1. rocksalt GaN: PBE+D3 compression modulus 217 GPa; vs experiment: bulk modulus 208 GPa (NaCl type, high-pressure phase, equation-of-state fit, high-pressure X-ray diffraction)